Formula & Symmetry & Case & Method & Remark & Magnetic moment [μB per atom] \\
\hline
CoZrTiSi$_{2}$ & F222 & - & DFT (LDA) & - & 0.14 \\
VCo & - & (110)-oriented film, about 10 Å thick & DFT (r2SCAN) & - & 0.74 \\
Ni$_{8}$N(111) & Fm$\bar{3}$m & 8.2 Å film & HISS & - & 0.74 \\
VTlF2 & R-3m & (11-20) surface, 9.8 Å film & DFT (r2SCAN) & - & 0.76 \\
NiPd$_{2}$Co$_{2}$(110) & I4mm & 7.4 Å film & HSEsol & - & 1.11 \\
ZnCo$_{4}$(101) & I4/m & 8.9 Å film & DFT (LDA) & - & 1.22 \\
WMoTa$_{4}$O$_{12}$ & C2/m & - & DFT (r2SCAN) & doubtful & 0.22 \\
Bi$_{2}$NiTi$_{4}$(101) & I4/mcm & 10.8 Å film & BEEF-vdW & - & 0.10 \\
WVO$_{5}$ & P1 & - & DFT-PBEsol & - & 0.12 \\
TiScLa$_{2}$O$_{6}$(010) & P2$_{1}$/c & 5.7 Å film & hybrid DFT (HSE06) & - & 0.10 \\
IrMnCaGe$_{2}$ & I$\bar{4}$m2 & - & DFT (r2SCAN) & - & 0.58 \\
VSnPtSe6 & Cm & - & HSEsol & - & 0.16 \\